EuPtAl2Ge (#107) by r2SCAN => field gradient Vzz (Ge) -0.54 ×10²¹ V/m², field gradient's asymmetry (Ge) 0.21
Os2NBr8 (#12) by r2SCAN+rVV10 => field gradient Vzz (Os) -11.2 ×10²¹ V/m², field gradient's asymmetry (Os) 0.51, quadrupole coupling size (Os) 233 MHz, highest NQR line (Os) 122 MHz
LiSrMgAu2 (I-4m2) by r2SCAN => field gradient Vzz (Au) -23.4 ×10²¹ V/m², field gradient's asymmetry (Au) 0.49, quadrupole coupling size (Au) 309 MHz
HoHg3 (#194) by r2SCAN => field gradient Vzz (Hg) -13.7 ×10²¹ V/m², field gradient's asymmetry (Hg) 0.99, quadrupole coupling size (Hg) 128 MHz, highest NQR line (Hg) 73.7 MHz
Ni6IrZn (#123) by r2SCAN => field gradient Vzz (Ir) -0.93 ×10²¹ V/m², field gradient's asymmetry (Ir) 0.00, quadrupole coupling size (Ir) 18.4 MHz, highest NQR line (Ir) 9.19 MHz
La2PdAu (#26) by r2SCAN => field gradient Vzz (Au) -15.6 ×10²¹ V/m², field gradient's asymmetry (Au) 0.72
BaAuAl2Sn (#107) by r2SCAN => field gradient Vzz (Au) 6.06 ×10²¹ V/m², field gradient's asymmetry (Au) 0.00
Y2Cu4AuGa3 (#115) by r2SCAN => field gradient Vzz (Au) -10.5 ×10²¹ V/m², field gradient's asymmetry (Au) 0.00, quadrupole coupling size (Au) 138 MHz, highest NQR line (Au) 69.2 MHz
NbNiAu (P-6m2) by r2SCAN => field gradient Vzz (Au) 15.1 ×10²¹ V/m², field gradient's asymmetry (Au) 0.00, quadrupole coupling size (Au) 200 MHz, highest NQR line (Au) 100 MHz
C15H10Cl3HgN3O (#2) by r2SCAN+rVV10 => field gradient Vzz (Hg) -48.5 ×10²¹ V/m², field gradient's asymmetry (Hg) 0.66, quadrupole coupling size (Hg) 454 MHz, highest NQR line (Hg) 243 MHz, field gradient's asymmetry (O) 0.17
VNiPt2 (#59) by r2SCAN => field gradient Vzz (Pt) -5.55 ×10²¹ V/m², field gradient's asymmetry (Pt) 0.48
CaIr2Al10 (Cmcm) by r2SCAN => field gradient Vzz (Ir) 5.27 ×10²¹ V/m², field gradient's asymmetry (Ir) 0.33